Relaxed structures from a DFT study of interstitial Ti at the 30° Shockley partial in Ge (Fd-3m)

They can include metastable forms and reference structures, such as a clean host or a free molecule. Learned potentials proposed many of the starting structures, and made any amorphous part.

The defect in the dipole's cell (Ge576Ti, net moment 2 μB), relaxed in r2SCAN:
577
Lattice="21.4749 -19.7064 0.976 20.3655 19.7064 -0.8394 0 0 16.0607" pbc="T T T"
Ge 12.513 9.426 -0.337
Ge 28.772 10.247 -0.275
Ge 17.224 6.145 -0.162
Ge 26.493 6.959 -0.177
Ge 19.525 9.418 -0.15
Ge 26.471 9.41 -0.192
Ge 14.849 10.251 -0.225
Ge 14.87 12.728 -0.214
Ge 17.279 3.687 -0.09
Ge 24.241 3.684 -0.063
Ge 24.186 6.138 -0.127
Ge 19.545 6.959 -0.131
Ge 21.845 10.234 -0.143
Ge 21.853 12.692 -0.118
Ge 17.215 13.524 -0.134
Ge 24.168 13.512 -0.142
Ge 17.273 15.985 -0.065
Ge 24.206 15.969 -0.079
Ge 21.939 2.859 -0.044
Ge 19.616 16.81 -0.032
Ge 19.746 -0.416 0.091
Ge 15.199 0.404 0.077
Ge 22.046 0.404 0.07
Ge 19.888 -2.871 0.197
Ge 12.935 -0.43 0.157
Ge 12.969 -2.902 0.29
Ge 26.875 -2.87 0.284
Ge 29.327 -6.955 0.434
Ge 10.747 -6.304 0.463
Ge 31.662 -6.099 0.537
Ge 10.74 -3.898 0.461
Ge 31.669 -3.607 0.486
Ge 8.41 -7.027 0.586
Ge 6.142 -2.895 0.702
Ge 34.032 -2.805 0.854
Ge 6.209 -0.41 0.873
Ge 3.956 0.428 0.966
Ge 41.29 -0.424 1.095
Ge 39.003 0.417 1.14
Ge 4.236 2.886 1.2
Ge 34.264 -0.343 1.256
Ge 6.604 3.686 1.282
Ge 6.649 6.153 1.371
Ge 34.563 3.765 1.488
Ge 34.584 6.203 1.543
Ge 8.998 6.938 1.583
Ge 11.348 10.267 1.645
Ge 13.712 6.137 1.748
Ge 29.932 7.058 1.728
Ge 29.931 9.484 1.725
Ge 9.6 -0.654 1.795
Ge 11.436 2.81 1.756
Ge 32.251 3.021 1.756
Ge 13.756 3.671 1.835
Ge 27.656 6.162 1.828
Ge 16.04 6.962 1.826
Ge 16.027 9.427 1.796
Ge 25.312 10.227 1.825
Ge 25.312 12.677 1.847
Ge 18.456 2.864 1.944
Ge 27.695 3.706 1.892
Ge 20.71 6.138 1.888
Ge 23.023 6.956 1.881
Ge 23 9.411 1.863
Ge 18.358 10.238 1.852
Ge 18.374 12.7 1.875
Ge 20.702 13.517 1.898
Ge 30.08 -0.392 2.047
Ge 25.404 2.869 1.953
Ge 20.768 3.682 1.952
Ge 20.755 15.976 1.966
Ge 23.078 16.805 1.952
Ge 16.286 -0.419 2.138
Ge 23.218 -0.42 2.088
Ge 11.749 0.382 2.137
Ge 18.585 0.409 2.097
Ge 25.501 0.413 2.068
Ge 18.773 -16.819 2.19
Ge 21.093 -15.987 2.171
Ge 21.14 -13.528 2.248
Ge 21.062 -3.693 2.217
Ge 16.421 -2.874 2.23
Ge 23.372 -2.874 2.224
Ge 16.525 -12.687 2.306
Ge 23.466 -12.71 2.265
Ge 16.524 -10.238 2.336
Ge 23.48 -10.248 2.299
Ge 18.835 -9.42 2.295
Ge 25.809 -9.435 2.348
Ge 18.809 -6.966 2.284
Ge 25.796 -6.971 2.329
Ge 21.121 -6.149 2.274
Ge 14.128 -3.709 2.296
Ge 28.08 -3.683 2.331
Ge 32.241 0.646 2.338
Ge 14.172 -6.162 2.351
Ge 28.124 -6.149 2.411
Ge 9.581 -3.011 2.436
Ge 30.4 -2.82 2.41
Ge 30.494 -10.282 2.515
Ge 11.893 -9.453 2.467
Ge 11.881 -7.016 2.486
Ge 32.844 -6.954 2.575
Ge 7.254 -6.218 2.615
Ge 7.276 -3.779 2.656
Ge 35.191 -6.155 2.767
Ge 35.237 -3.686 2.835
Ge 7.577 0.373 2.803
Ge 37.61 -2.892 2.931
Ge 2.846 -0.429 2.964
Ge 0.57 0.417 3.013
Ge 37.9 -0.433 3.145
Ge 35.64 0.4 3.198
Ge 7.802 2.821 3.273
Ge 35.701 2.88 3.438
Ge 10.177 6.078 3.627
Ge 33.429 7.013 3.571
Ge 10.173 3.582 3.689
Ge 31.102 3.889 3.736
Ge 31.091 6.296 3.717
Ge 12.512 6.936 3.729
Ge 12.516 9.419 3.68
Ge 26.494 6.974 3.84
Ge 26.472 9.425 3.827
Ge 14.854 10.237 3.793
Ge 28.776 10.261 3.757
Ge 14.879 12.706 3.808
Ge 14.95 2.855 3.889
Ge 28.872 2.89 3.887
Ge 17.271 3.683 3.93
Ge 17.216 6.145 3.856
Ge 24.19 6.144 3.891
Ge 19.539 6.959 3.887
Ge 19.522 9.418 3.866
Ge 21.844 10.236 3.873
Ge 21.857 12.695 3.897
Ge 17.217 13.516 3.887
Ge 24.177 13.514 3.873
Ge 24.224 15.973 3.934
Ge 28.907 0.419 4.03
Ge 21.941 2.863 3.974
Ge 24.241 3.689 3.952
Ge 17.276 15.976 3.96
Ge 19.614 16.806 3.989
Ge 19.777 -0.414 4.102
Ge 26.638 -0.414 4.1
Ge 15.075 0.403 4.127
Ge 22.068 0.408 4.086
Ge 22.23 -16.818 4.166
Ge 17.637 -15.98 4.219
Ge 24.567 -15.987 4.194
Ge 17.59 -3.696 4.238
Ge 19.891 -2.87 4.212
Ge 12.768 -0.454 4.236
Ge 17.672 -13.524 4.292
Ge 24.623 -13.526 4.275
Ge 19.987 -12.702 4.265
Ge 26.961 -12.716 4.343
Ge 19.993 -10.244 4.299
Ge 22.312 -9.427 4.303
Ge 15.343 -6.972 4.346
Ge 22.29 -6.969 4.29
Ge 24.612 -6.156 4.319
Ge 17.648 -6.15 4.292
Ge 24.556 -3.697 4.254
Ge 12.971 -2.901 4.313
Ge 26.87 -2.864 4.297
Ge 13.067 -10.263 4.438
Ge 26.986 -10.246 4.369
Ge 15.366 -9.421 4.353
Ge 29.334 -6.95 4.443
Ge 29.326 -9.434 4.492
Ge 10.697 -6.168 4.491
Ge 31.672 -6.095 4.54
Ge 10.683 -3.707 4.495
Ge 31.688 -3.6 4.477
Ge 8.4 -7.005 4.615
Ge 6.185 -2.929 4.711
Ge 34.083 -2.857 4.847
Ge 6.4 -0.461 4.825
Ge 4.097 0.405 4.939
Ge 32.311 0.641 4.918
Ge 41.267 -0.429 5.141
Ge 34.463 -0.42 5.177
Ge 38.997 0.416 5.194
Ge 4.257 2.875 5.207
Ge 6.617 3.677 5.279
Ge 6.658 6.147 5.375
Ge 34.592 3.776 5.471
Ge 34.594 6.213 5.548
Ge 32.3 2.984 5.632
Ge 9.003 6.936 5.593
Ge 29.94 9.461 5.75
Ge 11.346 10.267 5.657
Ge 11.404 2.792 5.787
Ge 13.701 6.125 5.771
Ge 27.657 6.162 5.84
Ge 16.032 6.955 5.847
Ge 29.948 7.026 5.755
Ge 16.024 9.421 5.82
Ge 25.309 10.227 5.846
Ge 30.277 -0.364 5.949
Ge 13.737 3.653 5.857
Ge 27.698 3.708 5.881
Ge 20.712 6.14 5.904
Ge 23.023 6.958 5.896
Ge 22.998 9.411 5.88
Ge 18.356 10.234 5.87
Ge 18.376 12.696 5.895
Ge 25.305 12.675 5.872
Ge 20.704 13.517 5.914
Ge 18.461 2.866 5.959
Ge 25.408 2.868 5.965
Ge 20.772 3.684 5.969
Ge 20.759 15.977 5.982
Ge 23.086 16.808 5.963
Ge 16.319 -0.421 6.108
Ge 23.217 -0.42 6.119
Ge 18.606 0.411 6.086
Ge 25.505 0.412 6.095
Ge 18.767 -16.817 6.204
Ge 21.088 -15.983 6.188
Ge 21.061 -3.692 6.233
Ge 16.424 -2.876 6.237
Ge 23.371 -2.874 6.239
Ge 21.138 -13.524 6.264
Ge 16.534 -12.683 6.315
Ge 23.463 -12.702 6.283
Ge 16.527 -10.234 6.349
Ge 23.482 -10.241 6.314
Ge 18.838 -9.418 6.312
Ge 18.809 -6.965 6.303
Ge 25.806 -6.961 6.341
Ge 21.121 -6.148 6.291
Ge 14.133 -3.714 6.317
Ge 28.104 -3.664 6.335
Ge 11.575 0.357 6.26
Ge 11.895 -9.461 6.448
Ge 25.813 -9.427 6.364
Ge 11.885 -7.025 6.447
Ge 14.177 -6.167 6.359
Ge 28.138 -6.136 6.419
Ge 30.439 -2.802 6.405
Ge 30.495 -10.284 6.527
Ge 32.84 -6.954 6.588
Ge 7.244 -6.22 6.648
Ge 9.548 -2.999 6.587
Ge 7.253 -3.785 6.712
Ge 35.192 -6.178 6.784
Ge 35.246 -3.717 6.854
Ge 2.897 -0.424 6.935
Ge 7.395 0.412 6.926
Ge 37.603 -2.894 6.952
Ge 0.609 0.415 7.004
Ge 37.831 -0.427 7.176
Ge 35.566 0.45 7.201
Ge 9.531 -0.647 7.261
Ge 7.766 2.845 7.306
Ge 35.682 2.911 7.451
Ge 10.167 6.085 7.647
Ge 33.433 7.015 7.578
Ge 10.155 3.591 7.711
Ge 31.154 3.714 7.711
Ge 31.14 6.171 7.708
Ge 12.505 6.94 7.746
Ge 12.512 9.425 7.696
Ge 26.472 9.412 7.842
Ge 14.851 10.242 7.816
Ge 28.775 10.242 7.77
Ge 14.874 12.714 7.838
Ge 14.963 2.854 7.902
Ge 28.873 2.894 7.877
Ge 17.276 3.689 7.944
Ge 17.221 6.148 7.872
Ge 24.188 6.141 7.906
Ge 19.543 6.961 7.903
Ge 26.494 6.963 7.854
Ge 19.522 9.419 7.884
Ge 21.842 10.236 7.89
Ge 21.85 12.694 7.917
Ge 17.216 13.52 7.904
Ge 24.166 13.513 7.892
Ge 29.058 0.448 7.956
Ge 21.945 2.86 7.991
Ge 24.249 3.687 7.967
Ge 17.274 15.982 7.982
Ge 24.204 15.97 7.956
Ge 19.617 16.809 8.006
Ge 19.746 -0.416 8.126
Ge 26.756 -0.415 8.068
Ge 15.195 0.405 8.111
Ge 22.046 0.405 8.107
Ge 22.235 -16.819 8.177
Ge 17.633 -15.981 8.236
Ge 24.573 -15.991 8.199
Ge 19.887 -2.871 8.228
Ge 12.932 -0.43 8.19
Ge 17.669 -13.523 8.307
Ge 24.626 -13.529 8.284
Ge 19.986 -12.702 8.282
Ge 19.995 -10.244 8.314
Ge 22.315 -9.425 8.319
Ge 22.297 -6.966 8.303
Ge 24.619 -6.151 8.331
Ge 17.639 -6.149 8.309
Ge 17.584 -3.693 8.255
Ge 24.565 -3.691 8.263
Ge 12.968 -2.901 8.322
Ge 26.887 -2.868 8.302
Ge 26.967 -12.724 8.353
Ge 26.987 -10.252 8.382
Ge 15.362 -9.428 8.368
Ge 15.333 -6.978 8.363
Ge 13.051 -10.245 8.451
Ge 29.325 -9.436 8.505
Ge 29.332 -6.952 8.457
Ge 10.746 -6.303 8.496
Ge 10.739 -3.896 8.494
Ge 31.676 -3.6 8.491
Ge 8.412 -7.029 8.627
Ge 31.669 -6.097 8.557
Ge 6.14 -2.892 8.737
Ge 34.075 -2.893 8.856
Ge 6.206 -0.408 8.908
Ge 3.952 0.429 9.002
Ge 41.284 -0.424 9.142
Ge 34.464 -0.463 9.16
Ge 38.993 0.413 9.203
Ge 4.234 2.887 9.233
Ge 6.603 3.687 9.313
Ge 6.648 6.154 9.401
Ge 34.576 3.757 9.507
Ge 34.588 6.199 9.557
Ge 8.996 6.94 9.613
Ge 32.298 2.911 9.711
Ge 29.971 6.981 9.731
Ge 29.952 9.431 9.749
Ge 11.344 10.272 9.675
Ge 9.6 -0.653 9.827
Ge 11.434 2.811 9.787
Ge 13.711 6.138 9.781
Ge 16.026 9.428 9.838
Ge 13.754 3.672 9.867
Ge 27.728 3.702 9.893
Ge 20.711 6.138 9.92
Ge 27.67 6.155 9.851
Ge 16.038 6.963 9.862
Ge 23.024 6.956 9.911
Ge 23 9.41 9.894
Ge 18.356 10.239 9.887
Ge 25.312 10.226 9.858
Ge 18.372 12.7 9.914
Ge 25.312 12.677 9.88
Ge 20.699 13.518 9.933
Ge 30.163 -0.426 9.993
Ge 32.447 0.479 10.012
Ge 18.457 2.863 9.975
Ge 25.43 2.867 9.977
Ge 20.77 3.682 9.982
Ge 20.751 15.977 10.005
Ge 23.075 16.806 9.987
Ge 23.256 -0.42 10.105
Ge 18.584 0.408 10.128
Ge 25.56 0.411 10.058
Ge 18.763 -16.819 10.222
Ge 21.087 -15.989 10.202
Ge 21.067 -3.691 10.245
Ge 16.285 -0.42 10.17
Ge 11.747 0.383 10.169
Ge 21.137 -13.529 10.279
Ge 16.529 -12.692 10.333
Ge 23.464 -12.711 10.296
Ge 23.479 -10.249 10.329
Ge 18.836 -9.421 10.325
Ge 18.811 -6.966 10.313
Ge 21.125 -6.148 10.302
Ge 14.127 -3.712 10.326
Ge 28.085 -3.692 10.346
Ge 16.42 -2.877 10.26
Ge 23.382 -2.875 10.25
Ge 16.524 -10.241 10.364
Ge 25.808 -9.437 10.377
Ge 25.796 -6.973 10.356
Ge 14.172 -6.167 10.381
Ge 28.125 -6.157 10.436
Ge 30.409 -2.845 10.432
Ge 30.491 -10.28 10.545
Ge 11.898 -9.462 10.492
Ge 11.881 -7.023 10.515
Ge 9.581 -3.01 10.467
Ge 32.836 -6.948 10.61
Ge 7.253 -6.216 10.647
Ge 7.276 -3.778 10.688
Ge 35.182 -6.153 10.814
Ge 7.579 0.375 10.833
Ge 35.22 -3.682 10.9
Ge 37.594 -2.888 10.972
Ge 2.84 -0.428 11.001
Ge 0.56 0.416 11.057
Ge 37.843 -0.426 11.208
Ge 35.563 0.425 11.242
Ge 7.802 2.823 11.303
Ge 35.685 2.899 11.476
Ge 33.45 7.001 11.597
Ge 10.172 3.584 11.72
Ge 10.175 6.081 11.658
Ge 12.512 9.426 11.712
Ge 31.154 3.801 11.773
Ge 31.126 6.241 11.753
Ge 12.51 6.94 11.76
Ge 14.848 10.248 11.833
Ge 28.786 10.239 11.771
Ge 14.949 2.854 11.919
Ge 28.855 2.892 11.921
Ge 17.216 6.141 11.887
Ge 24.197 6.139 11.916
Ge 19.539 6.957 11.917
Ge 26.505 6.963 11.866
Ge 19.523 9.417 11.897
Ge 26.478 9.415 11.854
Ge 21.843 10.235 11.903
Ge 14.867 12.721 11.856
Ge 21.858 12.694 11.928
Ge 17.209 13.522 11.922
Ge 24.177 13.514 11.903
Ge 28.925 0.381 12.033
Ge 21.951 2.86 11.999
Ge 17.271 3.681 11.96
Ge 24.254 3.683 11.976
Ge 17.261 15.983 12.001
Ge 24.225 15.973 11.964
Ge 19.602 16.807 12.024
Ge 19.79 -0.416 12.124
Ge 26.642 -0.442 12.122
Ge 22.088 0.406 12.103
Ti 31.4 1.165 12.143
Ge 22.223 -16.819 12.199
Ge 24.561 -15.988 12.225
Ge 19.895 -2.872 12.24
Ge 15.073 0.402 12.157
Ge 17.631 -15.98 12.257
Ge 17.668 -13.523 12.327
Ge 24.619 -13.528 12.306
Ge 19.985 -12.703 12.297
Ge 19.992 -10.244 12.329
Ge 22.312 -9.428 12.333
Ge 22.291 -6.969 12.32
Ge 17.649 -6.152 12.322
Ge 24.615 -6.158 12.349
Ge 17.592 -3.698 12.267
Ge 24.56 -3.699 12.283
Ge 12.971 -2.903 12.343
Ge 26.887 -2.89 12.328
Ge 12.767 -0.456 12.266
Ge 26.958 -12.718 12.374
Ge 26.982 -10.25 12.4
Ge 15.367 -9.428 12.383
Ge 15.343 -6.976 12.376
Ge 13.066 -10.27 12.466
Ge 29.32 -9.438 12.523
Ge 29.322 -6.957 12.477
Ge 10.699 -6.174 12.519
Ge 10.683 -3.711 12.524
Ge 31.662 -3.607 12.515
Ge 8.406 -7.02 12.635
Ge 31.653 -6.098 12.576
Ge 6.185 -2.925 12.74
Ge 34.006 -2.78 12.866
Ge 6.402 -0.459 12.854
Ge 4.101 0.407 12.968
Ge 34.075 -0.285 13.084
Ge 41.238 -0.427 13.18
Ge 38.958 0.416 13.248
Ge 4.256 2.876 13.236
Ge 6.617 3.678 13.309
Ge 6.657 6.149 13.406
Ge 34.61 3.793 13.538
Ge 34.595 6.226 13.593
Ge 9.002 6.94 13.624
Ge 11.344 10.277 13.689
Ge 11.404 2.792 13.817
Ge 13.7 6.125 13.8
Ge 29.952 7.006 13.783
Ge 16.024 9.42 13.848
Ge 29.943 9.447 13.765
Ge 32.326 3.035 13.873
Ge 13.737 3.653 13.887
Ge 27.705 3.692 13.943
Ge 20.714 6.137 13.93
Ge 27.66 6.148 13.871
Ge 16.032 6.954 13.877
Ge 23.027 6.954 13.922
Ge 23.001 9.408 13.906
Ge 18.356 10.235 13.899
Ge 25.312 10.222 13.871
Ge 18.376 12.697 13.923
Ge 25.308 12.672 13.898
Ge 20.704 13.517 13.942
Ge 18.463 2.863 13.985
Ge 25.409 2.865 13.996
Ge 20.774 3.681 13.993
Ge 20.759 15.976 14.009
Ge 23.086 16.808 13.991
Ge 16.323 -0.422 14.134
Ge 23.225 -0.422 14.14
Ge 30.176 -0.402 14.129
Ge 18.612 0.408 14.109
Ge 25.517 0.411 14.131
Ge 18.756 -16.818 14.245
Ge 21.08 -15.985 14.221
Ge 21.133 -13.527 14.297
Ge 23.459 -12.705 14.314
Ge 23.478 -10.244 14.345
Ge 18.839 -9.416 14.343
Ge 18.81 -6.963 14.333
Ge 21.123 -6.148 14.321
Ge 14.134 -3.716 14.346
Ge 21.064 -3.692 14.262
Ge 16.425 -2.878 14.266
Ge 23.375 -2.876 14.27
Ge 11.576 0.356 14.29
Ge 16.537 -12.678 14.354
Ge 16.528 -10.23 14.383
Ge 25.808 -9.432 14.396
Ge 25.798 -6.968 14.375
Ge 14.177 -6.17 14.388
Ge 28.096 -3.678 14.382
Ge 11.897 -9.468 14.479
Ge 11.885 -7.03 14.476
Ge 28.128 -6.147 14.457
Ge 30.428 -2.835 14.467
Ge 30.493 -10.28 14.559
Ge 32.833 -6.942 14.623
Ge 9.549 -3.001 14.615
Ge 7.247 -6.224 14.667
Ge 7.255 -3.787 14.736
Ge 32.364 0.656 14.677
Ge 35.169 -6.115 14.815
Ge 35.198 -3.628 14.886
Ge 37.579 -2.869 14.983
Ge 2.899 -0.424 14.959
Ge 0.612 0.416 15.025
Ge 7.398 0.413 14.954
Ge 37.74 -0.401 15.218
Ge 35.409 0.43 15.225
Ge 9.533 -0.648 15.289
Ge 7.767 2.846 15.336
Ge 35.675 2.891 15.51
Ge 33.426 7.025 15.626
Ge 10.156 3.591 15.741
Ge 10.168 6.085 15.677
Ge 31.104 3.823 15.834
Ge 31.107 6.251 15.791
Ge 12.506 6.941 15.775
Ge 14.964 2.853 15.93
Ge 28.857 2.888 15.952
Ge 28.953 0.428 16.067
Ge 22.236 -16.819 16.205
Ge 24.573 -15.991 16.228
Ge 26.679 -0.417 16.153
Ge 17.623 -15.983 16.28
Ge 17.666 -13.526 16.345
Ge 24.626 -13.53 16.314
Ge 19.982 -12.703 16.314
Ge 19.993 -10.245 16.346
Ge 22.292 -6.969 16.336
Ge 17.639 -6.147 16.34
Ge 17.585 -3.692 16.285
Ge 24.558 -3.697 16.3
Ge 26.966 -12.725 16.384
Ge 26.986 -10.254 16.413
Ge 15.362 -9.423 16.402
Ge 22.312 -9.427 16.35
Ge 15.334 -6.974 16.395
Ge 24.614 -6.155 16.365
Ge 13.051 -10.238 16.488
Ge 29.323 -9.438 16.538
